First-principles data

BEEF-vdW gives the point defect Mg<sub>Bi</sub> (site 1 of 2) in rhombohedral barium bismuthate (12.5% Mg doping) a calculated energy gap between occupied and unoccupied states of 0.000 eV.
WC predicts that the neutral point defect In<sub>P</sub> (site 2 of 3) in In<sub>2</sub>PAs in No. 25 (calculated in a cell of 32 atoms) (remark: doubtful: the moment doesn't fit the electron count, so bands are partly filled on this k-mesh) has a calculated energy gap between occupied and unoccupied states of 0.000 eV.
DFT-LDA gives Si4GeSn3 in Amm2 a calculated energy gap between occupied and unoccupied states of 0.000 eV.
r²SCAN+rVV10 predicts that the point defect Al<sub>B</sub> in CaB<sub>12</sub>Sn in No. 225 (1/48 substitution) has a calculated energy gap between occupied and unoccupied states of 0.085 eV.
r²SCAN+rVV10 predicts that alpha-copper indium diselenide has a calculated energy gap between occupied and unoccupied states of 0.000 eV.
GGA-PBEsol gives the neutral point defect V<sub>In</sub> in InAlSb<sub>2</sub> in No. 115 (calculated in a cell of 32 atoms) a calculated energy gap between occupied and unoccupied states of 0.000 eV.
HSE12s predicts that Ti substituting for W in NiWO4 in P2/c (1 in 4) (remark: not the ground state) has a calculated energy gap between occupied and unoccupied states of 2.656 eV, a cell spin magnetic moment of 10 Bohr magnetons and a maximum local spin moment of 1.834 Bohr magnetons.
HSE predicts that a neutral As vacancy (site 2 of 5) in Al6As5Sb in Pm (24-atom cell) (remark: doubtful: a missing or small moment may come from starting with too little spin, or none) has a calculated energy gap between occupied and unoccupied states of 0.000 eV, a cell spin magnetic moment of 0.000 Bohr magnetons and a maximum local spin moment of 0.000 Bohr magnetons.
LC-ωPBE gives the neutral point defect F<sub>i</sub> in CdCoC<sub>2</sub>O<sub>6</sub> in No. 148 (calculated in a cell of 40 atoms) a calculated energy gap between occupied and unoccupied states of 8.534 eV, a cell spin magnetic moment of 9 Bohr magnetons and a maximum local spin moment of 2.716 Bohr magnetons.
r²SCAN0 gives the point defect Cr<sub>Si</sub> in wurtz-stannite MgCu<sub>2</sub>SiS<sub>4</sub> (1/4 substitution) a calculated energy gap between occupied and unoccupied states of 1.951 eV, a cell spin magnetic moment of 2 Bohr magnetons and a maximum local spin moment of 2.681 Bohr magnetons.
HSE gives I substituting for Te in Cu2HgSnTe4 in I-42m (1 in 16) a calculated energy gap between occupied and unoccupied states of 0.000 eV.
PBEsol+D3 predicts that In3GaAs4 in P3m1 has a calculated energy gap between occupied and unoccupied states of 0.000 eV.